When F interstitial defect in amorphous InGaZnO4, cooling rate = 3 K/ps (fluoride site at q = -1, bond lengths F–Zn 1.89 Å and F–Ga 2.09 Å, E_F at the CBM, referenced to ½F2) is calculated with HSE06 (remark: a learned potential made the glass; not checked against measurements; one site in one model; includes a lasting rearrangement of the glass), the defect formation energy E^f[X^q] for q = -1 is -2.70 eV.